initially unpassivated TiN(100) with bromine adsorbed to an areal density of 11.2 atoms/nm², reaction 1/2 Br2(g) → Br(surface), 0.71 nm² cell
functional: rev-vdW-DF2//r²SCAN+rVV10
remark: not checked against measurements; a rebuilt layer, which a real surface needn't reach
average reaction energy from zero to this coverage: -1.36 eV
mean differential reaction energy over the coverage step from 8.4 per nm² to this coverage: -0.52 eV

the gas-phase ion-pair formation e⁻ + TeHF → TeH⁺ + F⁻ + e⁻
functional: B2GP-PLYP-D3(BJ)//ωB97X-D3(BJ)
remark: not checked against measurements
thermochemical threshold E_th(0 K): 8.95 eV

aqueous half-reaction [Mn(NH3)3(H2O)3]³⁺ + e⁻ ⇌ [Mn(NH3)3(H2O)3]²⁺
functional: PBE0-D3(BJ)/SMD//B3LYP-D4 with 12 explicit outer waters
remark: the method's mean absolute error on like measurements is 0.19 V
standard reduction potential vs. SHE: 1.12 V

Rh (space group Fm-3m), free-standing 1.21 nm thick (110) film, 9 atomic layers, 300 K, current along [001]
functional: RPBE on rescaled r²SCAN geometries
remark: not checked against measurements; functionals differ widely on its moments
ballistic Landauer conductance per unit width at μ − E_F = -0.2 eV: 19.4 G₀/nm
ballistic Landauer conductance per unit width at μ − E_F = -0.1 eV: 21.9 G₀/nm
ballistic Landauer conductance per unit width at μ − E_F = +0.1 eV: 25.0 G₀/nm
ballistic Landauer conductance per unit width at μ − E_F = +0.2 eV: 26.8 G₀/nm

gaseous RuCp2
functional: ωB97X-D3(BJ)
total dipole moment: 0.00 D

a-In–Ga–Zn–O with cation ratio In:Ga:Zn = 2:3:1, O atom (bonded to 3 Ga at 1.89 to 1.95 Å), defect-free, quenched sample 2
functional: r2SCAN
remark: such values missed their lab check; a learned potential made the glass
¹⁷O quadrupole coupling constant (C_Q): 4.77 MHz
asymmetry parameter of the nuclear quadrupole interaction: 0.34

near-interface oxygen vacancy in a-HfO2/a-InGaZn4O7, 2.9 Å into the amorphous InGaZn4O7 from interface 2, total charge 0, reaction: the O vacancy + H2 → 2 H on its cations
functional: r²SCAN+rVV10
remark: one path at one site in one model; not checked against measurements
E_TS − E(site⁰) − E(H2, gas): 0.90 eV
E_FS relative to neutral site + H2(g): -0.50 eV

Ni2Al3 (space group P-3m1), titanium replacing aluminum (Ti(Al)), the 2d Al site
functional: r2SCAN
point-defect relaxation volume from a 180-site supercell calculation: 3.3 Å^3
minimum interatomic distance between the defect atom and Ni: 2.44 Å
Bader charge of the Ti defect atom: 1.39 e

AlN, molybdenum replacing aluminum (Mo(Al))
functional: DD-RSH-CAM
free-to-bound emission linewidth at 300 K (hole capture in charge state 0): 0.65 eV

BN (space group F-43m), interstitial tantalum (Ta(i))
functional: r²SCAN with HSE06 band edges
remark: a lower state may be missing; the guest may have taken a host atom's site
highest stable charge state: 5 e

gas-phase reaction SiH3(OiPr) → SiH4 + Me2CO
functional: transition-state theory on CCSD(T)//PBE0-D3(BJ)
remark: not checked against measurements
log10 of the high-pressure-limit unimolecular rate constant k∞ in s⁻¹ at 200 °C: -19.5
log10 of the high-pressure-limit unimolecular rate constant k∞ in s⁻¹ at 300 °C: -13.9
log10 of the high-pressure-limit unimolecular rate constant k∞ in s⁻¹ at 400 °C: -9.9

O adsorbed on clean Ru(10-10), coverage 17.4 nm⁻², removal of one surface atom as Ru(g), 0.92 nm² cell
functional: RPBE//r²SCAN+rVV10
remark: not checked against measurements; a rebuilt layer, which a real surface needn't reach; an upper bound; r2SCAN+rVV10's magnetism here may be an artefact
removal energy at the easiest site found, with any ligands taken from the surface: 7.01 eV

the gas-phase dissociation BMe3(PH3) → BMe2(PH3) + CH3
functional: ωB97M-V//ωB97X-D3(BJ)
remark: not checked against measurements
ΔE_diss(0 K): 3.60 eV

bare non-crystalline InGaZnO4, C atom (bonded to 3 H and Al; one of 2 alike) of intact adsorbed AlMe2(OiPr), coverage 0.86 per nm²
functional: r²SCAN ΔSCF on r²SCAN+rVV10 geometries
remark: not checked against measurements; one small patch, and a learned potential made the glass
ΔE_B(C 1s) relative to gaseous Me2AlOiPr (reference C bound to 3 H and Al): -0.83 eV
initial-state part of the C 1s shift (relative to C bonded to 3 H and Al in gaseous AlMe2(OiPr)): 0.07 eV
final-state (screening) part of the C 1s shift (relative to C bonded to 3 H and Al in gaseous AlMe2(OiPr)): -0.90 eV

NbAs (space group I4_1md), freestanding 1.18-nm-thick (001)-oriented thin film, 8 atomic layers, unlike faces with the top one Nb-terminated, 300 K, current along the less conductive in-plane <100> axis, by projection on atomic spheres
functional: r2SCAN
remark: magnetic here, unlike the bulk, perhaps spuriously
layer-resolved ballistic conductance fraction (layer 7 from the top, Nb plane): 15.6 %
layer-resolved ballistic conductance fraction (layer 8 from the top, As plane): 13.7 %

Si (space group Fd-3m), ordered alloy with As substituting for 1 of 16 Si atoms, neutral Si15As cell of symmetry F-43m, in tension along [111], other stresses relaxed
functional: r2SCAN
stored elastic energy at 1% elongation: 0.9 meV/atom
stored elastic energy at 2.5% elongation: 5.7 meV/atom
stored elastic energy at 5% elongation: 23.0 meV/atom
stored elastic energy at 7.5% elongation: 51.6 meV/atom
stored elastic energy at 10% elongation: 90.4 meV/atom
stored elastic energy at 12.5% elongation: 136.9 meV/atom

cation-anion co-doped m-HfO2 (P21/c), Al on 3.12% of cation sites, F on 1.56% of anion sites, stress-free, one quasi-random Hf31AlO63F cell
functional: HSE06
remark: not checked against measurements
pseudocubic lattice parameter, shortest axis: 5.121 Å
middle pseudocubic lattice parameter: 5.156 Å
longest pseudocubic lattice parameter: 5.310 Å

4H-SiC (space group P6_3mc), nitrogen–fluorine defect pair (N(i)–F(C)), 4H polytype, charge +1, spin 1/2, on the hexagonal site of C, about Cs symmetry, nucleus: Si with 3 C at 1.85 to 1.89 Å and 1 N at 1.86 Å, 1.86 Å from the atom with the most spin, mean of 2 alike
functional: r²SCAN on HSE06 geometries
remark: a lower, rearranged state exists
spin density integrated over the atom's Voronoi cell: -0.005 electrons

alpha-quartz SiO2, interstitial silver (Ag(i)), charge +2, spin 1/2, about C2 symmetry, nucleus: O with 2 Si at 1.64 to 1.66 Å and 1 Ag at 2.41 Å, 2.41 Å from the atom with the most spin, mean of 2 alike
functional: HSE06
isotropic ¹⁷O HFCC: -19.3 MHz
¹⁷O axial hyperfine parameter b with A∥ = a + 2b: -9.95 MHz
nuclear quadrupole coupling constant of ¹⁷O: -4.76 MHz
nuclear quadrupole coupling asymmetry η: 0.88
spin density integrated over the atom's Voronoi cell: 0.053 electrons
PAW-sphere s spin population of the atom: 0.003 electrons

initially bare (110)-oriented rutile TiO2 after replacement of 7.8 × 10¹⁴ O atoms/cm² with 2 Cl per atom removed, 1.15 nm² cell
functional: r²SCAN+rVV10
remark: a rebuilt layer, which a real surface needn't reach; from a provisional projection; sensitive to the slab's thickness
avg. ICOHP (Ti–O back bonds, intact), before modification, surface Ti binding 1 added Cl: -4.34 eV
final-state average ICOHP of the unbroken back bonds to O of surface Ti atoms having 1 added Cl neighbors: -4.57 eV

Mo(NtBu)2(NMe2)2 adsorbed on bare β-Mo2N(001), coverage 0.69 per nm², intact
functional: rev-vdW-DF2
remark: the surface is metastable, as it has a lower form
length of the shortest adsorbate-to-surface N-Mo bond: 2.03 Å

gas-phase reaction BCl3(PMe3) → BCl3 + PMe3
functional: ωB97M-V//PBE0-D3(BJ)
remark: this method missed its lab check
bond strength as the dissociation enthalpy at T = 298 K: 120.8 kJ mol⁻¹
Gibbs energy change on reaction at 298 K and 1 bar: 72 kJ mol⁻¹
Gibbs energy change on reaction at 500 K and 1 bar: 37 kJ mol⁻¹
Gibbs energy change on reaction at 700 K and 1 bar: 3 kJ mol⁻¹

tetragonal (P42/nmc) ZrO2 with V on 12.5% of the cation sites and N on 6.25% of the anion sites, stress-free, one quasi-random Zr28V4O60N4 cell
functional: PBEsol
remark: the same calculation in r2SCAN+rVV10 missed its lab check; the tetragonal cell is distorted, and is tetragonal only on average
ε_r^S (static, mean): 36.5
smallest principal static relative permittivity, strain-clamped: 21.6
middle principal static relative permittivity at fixed strain: 39.8
largest eigenvalue of the static dielectric tensor at fixed strain: 48.1

C2H5 on Mo(321)
functional: RPBE//rev-vdW-DF2
remark: the same calculation in rev-vdW-DF2 missed its lab check
formation energy relative to CH4(g) and H2(g): 0.93 eV

heavily arsenic-doped 3C-SiC (F-43m, doping concentration 1.5×10²¹ cm⁻³, 3.12% Si-site substitution), periodic array of neutral dopants, at the undoped r2SCAN lattice, no spin-orbit coupling
functional: TASK on r²SCAN geometries
remark: not checked against measurements
ε_F − ε_c: 0.678 eV

the gas-phase dissociative ionization e⁻ + GeO(OH)2 → GeO(OH)⁺ + OH + 2 e⁻
functional: CCSD(T)//ωB97X-D3(BJ)
remark: not checked against measurements
thermochemical threshold E_th(0 K): 13.26 eV

the reaction CHCHCHCHCHC* → CHCHCH* + CHCHC* on Si-terminated tetragonal MoSi2(112)
functional: rev-vdW-DF2
transition-state C–C bond length for the bond being broken: 2.09 Å
magnitude of the imaginary vibrational wavenumber at the saddle point, slab kept rigid: 463 cm⁻¹
Bader charge on the adsorbate in the transition state (net): -3.41 e
zero-point energy correction to the forward activation energy: -0.13 eV

aqueous reaction Si(OH)3-NHSiH3 + H2PO4⁻ (Si–N scission, SiN_x cluster model), 3 further explicit waters, etchant at 1 mol/L, associative path
functional: ωB97M-V/C-PCM//B3LYP-D4
remark: this method missed its lab check; ωB97M-V's Si-N barriers are far below those from measured etch rates
effective activation Gibbs energy at 25 °C (maximum rise above the lowest preceding minimum, reactants included): 63.4 kJ mol⁻¹
log10 of the Eyring rate constant per bond (s⁻¹) at 25 °C and 1 M etchant: 1.7

monoclinic HfO2, hydrogen–sulfur defect pair (H(i)–S(O)), charge +1, at a 3-fold site of O, C1 symmetry, atom: the defect's H, with 1 O and 1 Hf as neighbours
functional: r2SCAN
O-H-Hf angle: 66 degrees
H···O distance to the nearest acceptor that the O–H bond points toward: 1.89 Å
O···O distance to the nearest acceptor that the O–H bond points toward: 2.54 Å
donor–hydrogen–acceptor angle for O–H and the nearest acceptor it faces (O): 122 degrees

F_Ni substitutional defect 0.7 Å beneath the Ni-terminated (100) surface of δ-Ni2Si, axes b < a < c, F relaxes off the site
functional: RPBE on rescaled rev-vdW-DF2 geometries
remark: the same calculation in rev-vdW-DF2 missed its lab check on pure metals; the clean slab may be magnetic
substitution energy with F referenced to HF(g) − ½ H2(g) and Ni to ferromagnetic bulk Ni: -0.12 eV

interstitial H near the interface of Si3N4 on Si(001), 1.6 Å into the Si from interface 2, bonded to 2 Si at charge +1, bonded to 1 Si at charge -1
functional: HSE06
remark: one site in one model
total spin moment in charge state -1: 0.00 μ_B
nearest-neighbour distance of the H atom (H–Si), q = -1: 1.475 Å
atomic charge of H in the intrinsic atomic orbital basis, charge state -1: -0.12 e

Pca2₁ Hf0.5Zr0.5O2 with 18.8% Ti on the cation sites, stress-free, one quasi-random Hf13Zr13Ti6O64 cell
functional: HSE06
remark: not checked against measurements; uncertain, as one strain is very soft
B_H: 100 GPa
G_H: 70 GPa